Simulation summary

Q: What does r2SCAN give for Ti4MnBi2 (I4/mcm)?
A: The ρ is 7.87 g cm⁻³, the energy above the convex hull of competing phases is -75 meV/atom, the atomization energy per atom is 4.09 eV/atom and the electronic DOS g(E$_{F}$) is 0.38 per eV per atom.

Task: estimate the r2SCAN result for Al$_{6}$Mo (Cmcm).
Answer: average volume per atom 17 Å^3/atom

Q: What does r2SCAN give for RhNd6Te5 (C2/m, No. 12)?
A: The average volume per atom is 32 Å^3/atom.

Q: What does r2SCAN+U give for the (010) surface of CuMnVO4 (Cmcm)?
A: The specific surface energy is 0.6 J/m².

Q: What does r2SCAN give for PtNdSi (I4$_{1}$md)?
A: The enthalpy of formation is -1.2 eV/atom.

Task: estimate the r2SCAN result for CdBiS$_{2}$Cl (Pnma).
Answer: enthalpy of formation -0.8 eV/atom

Task: estimate the HSE06 result for Gd$_{4}$Te$_{7}$ (P2).
Answer: calculated lowest direct bandgap 0.80 eV

Task: estimate the the study of a defect (r2SCAN, against HSE06's band edges, with one trapped carrier's self-interaction removed) result for interstitial Be in BaMg2O3 (Immm).
Answer: interstitial formation energy at mid-gap (elemental reference) 0.29 eV